Formula & Symmetry & Functional & Remark & Formation energy per atom [eV atom⁻¹] \\
\hline
tetragonal Ni$_{5}$Rh$_{3}$ & I$\bar{4}$m2 & r2SCAN & doubtful & 0.02 \\
rhombohedral Br$_{2}$IRb & R$\bar{3}$m & r2SCAN & - & -1.19 \\
trigonal Co$_{3}$GeMn$_{2}$ & P$\bar{3}$m1 & r2SCAN & - & -0.26 \\
trigonal Al$_{2}$B$_{6}$N$_{5}$P$_{3}$ & P3m1 & SevenNet-0 (machine-learned potential) & - & -0.50 \\